Simulation summary

Ba3AuIn3 (C2/m) by r2SCAN meta-GGA → average atomic basin volume of barium from Bader analysis 32.6 Å³, average atomic basin volume of gold from Bader analysis 32.7 Å³, average atomic basin volume of indium from Bader analysis 40.6 Å³
tetragonal Cs2Li2TiS4 (#132) by r2SCAN+rVV10 → average atomic basin volume of cesium from Bader analysis 36.5 Å³, average atomic basin volume of lithium from Bader analysis 3.7 Å³, average atomic basin volume of titanium from Bader analysis 9.9 Å³, average atomic basin volume of sulfur from Bader analysis 37.4 Å³
tetragonal Ni2CuSb (#139) by r2SCAN meta-GGA → average atomic basin volume of nickel from Bader analysis 11.6 Å³, average atomic basin volume of copper from Bader analysis 11.3 Å³, average atomic basin volume of antimony from Bader analysis 17.4 Å³
Sr4GeI4 (C2/m) by r2SCAN+rVV10 → average atomic basin volume of strontium from Bader analysis 21.5 Å³, average atomic basin volume of germanium from Bader analysis 51.6 Å³, average atomic basin volume of iodine from Bader analysis 55.0 Å³
tetragonal MnFePd6 (#123) by r2SCAN meta-GGA → average atomic basin volume of manganese from Bader analysis 10.9 Å³, average atomic basin volume of iron from Bader analysis 10.7 Å³, average atomic basin volume of palladium from Bader analysis 15.9 Å³
tetragonal CaFeSn3 (#107) by r2SCAN meta-GGA → average atomic basin volume of calcium from Bader analysis 16.0 Å³, average atomic basin volume of iron from Bader analysis 17.1 Å³, average atomic basin volume of tin from Bader analysis 30.3 Å³
Cs2Mn3InF12 (R-3m) by r2SCAN+U → average atomic basin volume of cesium from Bader analysis 40.8 Å³, average atomic basin volume of manganese from Bader analysis 8.8 Å³, average atomic basin volume of indium from Bader analysis 11.2 Å³, average atomic basin volume of fluorine from Bader analysis 16.0 Å³
orthorhombic Mg3Ag5 (#65) by r2SCAN meta-GGA → average atomic basin volume of magnesium from Bader analysis 6.2 Å³, average atomic basin volume of silver from Bader analysis 24.7 Å³